First-principles data

Q: What does transition-state theory on HSE06-D3(BJ)//r2SCAN+rVV10 give for the reaction CCTBA → Co2(CO)5(C6H10)* + CO (CCTBA = dicobalt hexacarbonyl tert-butylacetylene) on non-crystalline SiO2 with 4.1 surface OH groups per square nanometer (surface cell area 1.45 nm², p = 10 Pa) (remark: r2SCAN+rVV10 missed its lab check on sticking probabilities; a lower path may exist; its electronic state is in doubt; one patch of a glass that a learned potential made; the saddle may be that of another motion; the slab has a lower form)?
A: The activation energy for reaction out of the adsorbed state from the Arrhenius equation at 250 °C is 1.57 eV, the lg(k/s⁻¹) for the reaction starting from the adsorbed state, 250 °C is 0.0, the log10(k_rev/s⁻¹) at 250 °C is 10.6 and the log10 of the reaction probability per surface collision at 250 °C is -9.4.

Task: estimate the transition-state theory on optB88-vdW//r2SCAN+rVV10 result for the reaction N-H* + MoO2Cl2 → N-MoO2Cl* + HCl at a full inhibitor layer of 2,2,6,6-tetramethyl-3,5-heptanedione (enol) (bound by Hthd + NH2* → C11H19O2* + NH3; 1.7 per nm²) on amorphous Si3N4 with surface densities of 4.3 NH2 and 4.3 NH per nm² (surface cell area 1.16 nm², p = 10 Pa) (remark: not checked against measurements; from a constrained structure, not a true saddle; its edge-sharing tetrahedra may be unusually reactive; one patch of a glass that a learned potential made; the slab has a lower form; with estimated vibrations).
Answer: activation energy for reaction out of the adsorbed state from the Arrhenius equation at 400 °C 1.72 eV, lg(k/s⁻¹) for the reaction starting from the adsorbed state, 400 °C -0.5 and log10 of the reaction probability per surface collision at 400 °C -14.1

Q: What does transition-state theory on rev-vdW-DF2//r2SCAN+rVV10 give for the reaction AlMe2(OiPr) → AlC4H10O* + CH3* (AlMe2(OiPr) = isopropoxodimethylaluminium) at a full inhibitor layer of aniline (bound by aniline → C6H6N* + ½ H2; 2.0 per nm²) on clean W(110) (surface cell area 1.48 nm², p = 10 Pa) (remark: not checked against measurements; a higher saddle may lie on the way; with estimated vibrations)?
A: The activation energy for reaction out of the adsorbed state from the Arrhenius equation at 250 °C is 0.17 eV, the lg(k/s⁻¹) for the reaction starting from the adsorbed state, 250 °C is 11.4, the log10(k_rev/s⁻¹) at 250 °C is 10.1 and the base-10 logarithm of the per-site forward rate in s⁻¹ at 250 °C, assuming no reverse reaction is 4.3.

Q: What does transition-state theory on r2SCAN+rVV10 give for the reaction MoCl5 → MoCl4* + Cl* at a full inhibitor layer of 3-hexyne (bound by hexyne → C6H9* + ½ H2; 2.7 per nm²), less one molecule per cell, on clean Cu(111) (surface cell area 1.48 nm², p = 10 Pa) (remark: not checked against measurements; an unconfirmed saddle; the inhibitors move aside, over an unknown barrier; with estimated vibrations)?
A: The activation energy for reaction out of the adsorbed state from the Arrhenius equation at 400 °C is 0.27 eV, the log10 of the forward prefactor in s⁻¹ at 400 °C, with the adsorbed state as the initial state is 13.2, the lg(k/s⁻¹) for the reaction starting from the adsorbed state, 400 °C is 11.2, the log10(k_rev/s⁻¹) at 400 °C is 12.3 and the base-10 logarithm of the per-site forward rate in s⁻¹ at 400 °C, assuming no reverse reaction is 4.1.

Task: estimate the transition-state theory on r2SCAN+rVV10 result for the reaction Hf(OtBu)4 → Hf(OtBu)3* + OtBu* (Hf(OtBu)4 = tetrakis(tert-butoxo)hafnium) at a full inhibitor layer of aniline (bound by aniline → C6H6N* + ½ H2; 1.9 per nm²), less one molecule per cell, on clean Ru(0001) (surface cell area 1.57 nm², p = 10 Pa) (remark: not checked against measurements; with estimated vibrations).
Answer: activation energy for reaction out of the adsorbed state from the Arrhenius equation at 250 °C 0.63 eV, log10 of the forward prefactor in s⁻¹ at 250 °C, with the adsorbed state as the initial state 13.1, lg(k/s⁻¹) for the reaction starting from the adsorbed state, 250 °C 7.0, log10(k_rev/s⁻¹) at 250 °C 5.7 and base-10 logarithm of the per-site forward rate in s⁻¹ at 250 °C, assuming no reverse reaction 4.0